Simulation summary

InAg$_3$Sc$_3$Se$_8$ in #166, neutral In-on-Sc antisite, 30 atoms/cell
functional: r2SCAN meta-GGA
average displacement of first-nearest-neighbor atoms away from the defect site: 0.045 Å
greatest distance moved by any host atom: 0.070 Å

Cu$_3$K$_2$Se$_4$O$_{12}$ in #2, neutral Cu vacancy (site 1 of 2), 42 atoms/cell
functional: r2SCAN meta-GGA
average displacement of first-nearest-neighbor atoms away from the defect site: 0.249 Å
greatest distance moved by any host atom: 0.339 Å

PdAg3 in P63/mmc, neutral Pd vacancy, 24-atom cell
functional: r2SCAN meta-GGA
average displacement of first-nearest-neighbor atoms away from the defect site: -0.017 Å
greatest distance moved by any host atom: 0.019 Å

Ba$_6$NO$_3$F$_2$ in #12, neutral O vacancy (site 1 of 2), 36 atoms/cell
functional: r2SCAN meta-GGA
average displacement of first-nearest-neighbor atoms away from the defect site: 0.102 Å
greatest distance moved by any host atom: 0.119 Å

InRhFeHf in #216, neutral Hf-on-Fe antisite, 32 atoms/cell
functional: r2SCAN meta-GGA
remark: doubtful
average displacement of first-nearest-neighbor atoms away from the defect site: 0.107 Å
greatest distance moved by any host atom: 0.115 Å

Sn$_2$AuCu$_4$Ag in #38, neutral Cu-on-Au antisite, 32 atoms/cell
functional: r2SCAN meta-GGA
average displacement of first-nearest-neighbor atoms away from the defect site: -0.078 Å
greatest distance moved by any host atom: 0.131 Å

CoFrBr$_3$ in #194, neutral Co vacancy, 30 atoms/cell
functional: r2SCAN meta-GGA
average displacement of first-nearest-neighbor atoms away from the defect site: 0.166 Å
greatest distance moved by any host atom: 0.290 Å

Pt$_3$Fe$_8$Mn in #65, neutral Fe-on-Pt antisite (next to 10 Fe and 2 Mn), 24 atoms/cell
functional: DFT (PBEsol)
remark: not the ground state
average displacement of first-nearest-neighbor atoms away from the defect site: -0.042 Å
greatest distance moved by any host atom: 0.073 Å

Ni$_3$Pt$_3$Fe$_2$ in #98, neutral Fe-on-Pt antisite (next to 4 Fe, 4 Ni and 4 Pt), 32 atoms/cell
functional: DFT (PBEsol)
average displacement of first-nearest-neighbor atoms away from the defect site: -0.039 Å
greatest distance moved by any host atom: 0.049 Å

ZrTa3Nb4 in P4/mmm, neutral Ta vacancy (site 2 of 3), 32-atom cell
functional: r2SCAN meta-GGA
average displacement of first-nearest-neighbor atoms away from the defect site: -0.179 Å
greatest distance moved by any host atom: 0.241 Å

SnGe$_9$Si$_6$ in #160, neutral Sn-on-Si antisite (site 5 of 6), 48 atoms/cell
functional: r2SCAN meta-GGA
average displacement of first-nearest-neighbor atoms away from the defect site: 0.170 Å
greatest distance moved by any host atom: 0.176 Å

tantalum molybdenum aluminum nitride (Ta₂MoAlN₂) in P4/nmm, neutral Ta vacancy (V(Ta)) (site 2 of 2), 48-atom cell
functional: r2SCAN meta-GGA
average displacement of first-nearest-neighbor atoms away from the defect site: 0.073 Å
greatest distance moved by any host atom: 0.310 Å